According to DFT-HSE06, a Nb atom occupying a Si lattice site (Nb_{Si}) in 4H-carborundum (4H polytype, charge 0, spin 1/2, on the quasi-cubic site of Si, about C1 symmetry, nucleus: Nb with 4 C at 2.02 to 2.12 Å, part of the defect and with the most spin) (remark: not fully relaxed) has a N↑ − N↓ in the atom's Voronoi cell of 0.697 electrons, a spin-up minus spin-down s occupation in the atom's PAW sphere of 0.007 electrons, a local p-channel spin population (PAW-sphere projection) of 0.003 electrons and a d-projected spin magnetization within the atom's PAW sphere of 0.650 electrons.

At the DD-PBE0 on HSE06 geometries level, Nb on Si's site in zinc-blende SiGe (F-43m) (an ordered alloy, charge 0, spin 1/2, about D2d symmetry, nucleus: Si with 4 Ge at 2.39 to 2.40 Å, 3.97 Å from the atom with the most spin, mean of 8 alike) shows a N↑ − N↓ in the atom's Voronoi cell of 0.011 electrons.

At the PBEsol on HSE06 geometries level, a Ca–W defect pair (Ca_{Hf}–W_{Hf}) in m-hafnium(IV) oxide (charge -2, spin 1, about C1 symmetry, nucleus: Hf with 7 O at 2.05 to 2.23 Å, 3.41 Å from the atom with the most spin) shows a N↑ − N↓ in the atom's Voronoi cell of 0.008 electrons.

According to r²SCAN on HSE06 geometries, an Ag atom occupying a Ga lattice site (Ag_{Ga}) in zinc-blende gallium monoarsenide (#216) (charge -1, spin 1/2, about C1 symmetry, nucleus: Ga with 4 As at 2.43 to 2.47 Å, 2.43 Å from the atom with the most spin) (remark: sensitive to the k-mesh) has a N↑ − N↓ in the atom's Voronoi cell of 0.008 electrons.

At the r²SCAN on HSE06 geometries level, a Ge–O defect pair (Ge_{La}–O_{i}) in hexagonal lanthanum sesquioxide (#164) (charge +2, spin 1/2, about C1 symmetry, nucleus: O with 4 La at 2.35 to 2.41 Å and 1 O at 2.57 Å, 2.57 Å from the atom with the most spin) shows a N↑ − N↓ in the atom's Voronoi cell of 0.057 electrons.

According to DFT-HSE06, an Ir atom occupying a Zr lattice site (Ir_{Zr}) in m-zirconium(IV) oxide (charge -2, spin 1/2, about C1 symmetry, nucleus: Zr with 7 O at 2.03 to 2.29 Å, 3.81 Å from the atom with the most spin) (remark: this charge is never the stable one) has a N↑ − N↓ in the atom's Voronoi cell of 0.004 electrons and a d-projected spin magnetization within the atom's PAW sphere of 0.003 electrons.

At the r²SCAN on HSE06 geometries level, a vacancy of C next to a vacancy of C in C (Fd-3m) (charge -1, spin 1/2, about Cs symmetry, nucleus: C with 3 C at 1.50 to 1.51 Å, 3.05 Å from the atom with the most spin) (remark: may be spin-contaminated) shows a N↑ − N↓ in the atom's Voronoi cell of 0.429 electrons.

According to r²SCAN on HSE06 geometries, an Au atom occupying an In lattice site (Au_{In}) in zinc-blende indium monophosphide (#216) (charge +1, spin 3/2, about Td symmetry, nucleus: In with 4 P at 2.56 Å, 7.22 Å from the atom with the most spin, mean of 12 alike) (remark: the ground state is unsure) has a N↑ − N↓ in the atom's Voronoi cell of -0.001 electrons.

According to r²SCAN on HSE06 geometries, a Ta–vacancy defect pair (Ta_{Sn}–V_{Sn}) in rutile tin(IV) oxide (#136) (charge -2, spin 1/2, about C1 symmetry, nucleus: Sn with 6 O at 2.02 to 2.08 Å, 2.07 Å from the atom with the most spin) has a N↑ − N↓ in the atom's Voronoi cell of -0.007 electrons.

At the r²SCAN on HSE06 geometries level, Ga on Hf's site next to Ta on Hf's site in HfZrO4 (Pc) (polar orthorhombic phase, Hf and Zr in alternate (001) planes, charge -1, spin 1/2, about C1 symmetry, nucleus: Zr with 7 O at 2.03 to 2.29 Å, 3.44 Å from the atom with the most spin) shows a N↑ − N↓ in the atom's Voronoi cell of 0.017 electrons.

According to r²SCAN on HSE06 geometries, a P–P defect pair (P_{Si}–P_{Si}) in hafnium(IV) silicate (#141) (charge -1, spin 1/2, about C1 symmetry, nucleus: P with 3 O at 1.55 to 1.58 Å and 1 P at 2.23 Å, part of the defect, 2.23 Å from the atom with the most spin) (remark: this charge is never the stable one) has a N↑ − N↓ in the atom's Voronoi cell of 0.068 electrons.

At the r²SCAN on HSE06 geometries level, a Sn–Ni defect pair (Sn_{Si}–Ni_{i}) in diamond cubic elemental silicon (charge +1, spin 1/2, about Cs symmetry, nucleus: Si with 4 Si at 2.34 to 2.47 Å and 1 Ni at 2.37 Å, 2.37 Å from the atom with the most spin, mean of 2 alike) (remark: sensitive to the k-mesh) shows a N↑ − N↓ in the atom's Voronoi cell of 0.013 electrons.

According to DFT-HSE06, a Mo interstitial (Mo_{i}) in wurtzite gallium mononitride (#186) (charge +3, spin 3/2, about Cs symmetry, nucleus: Mo with 6 N at 2.04 to 2.45 Å and 5 Ga at 2.44 to 2.69 Å, part of the defect and with the most spin) has a N↑ − N↓ in the atom's Voronoi cell of 2.120 electrons, a spin-up minus spin-down s occupation in the atom's PAW sphere of 0.008 electrons, a local p-channel spin population (PAW-sphere projection) of -0.001 electrons, a d-projected spin magnetization within the atom's PAW sphere of 1.872 electrons and a f-electron spin density integrated over the atomic PAW sphere of 0.003 electrons.

At the PBEsol on HSE06 geometries level, a H–O defect pair (H_{i}–O_{i}) in bixbyite yttrium sesquioxide (charge 0, spin 1/2, about C1 symmetry, nucleus: Y with 7 O at 2.25 to 2.36 Å, 2.25 Å from the atom with the most spin) (remark: this charge is never the stable one) shows a N↑ − N↓ in the atom's Voronoi cell of -0.005 electrons.

According to DFT-HSE06, a vanadium atom occupying a Si lattice site in β-trisilicon tetranitride (charge -1, spin 1, about Cs symmetry, nucleus: Si with 4 N at 1.68 to 1.74 Å, 3.07 Å from the atom with the most spin) has a N↑ − N↓ in the atom's Voronoi cell of 0.006 electrons, a spin-up minus spin-down s occupation in the atom's PAW sphere of 0.002 electrons, a local p-channel spin population (PAW-sphere projection) of 0.003 electrons and a d-projected spin magnetization within the atom's PAW sphere of 0.001 electrons.

According to r²SCAN on HSE06 geometries, Ca on Al's site next to Y on Al's site in wurtzite AlN (P63mc) (charge +1, spin 1, about Cs symmetry, nucleus: Y with 5 N at 2.13 to 2.96 Å, part of the defect, 4.67 Å from the atom with the most spin) has a N↑ − N↓ in the atom's Voronoi cell of 0.001 electrons.